Compound; System; Theory; Remark; Solute–vacancy binding energy for an adjacent Ru vacancy (positive = attraction) [eV]
W on Ru's site in amorphous Ru72B28; mean over sites; r2SCAN; "not checked against measurements; a learned potential made the glass; sites were chosen for an easy hop of the host's atom"; 0.05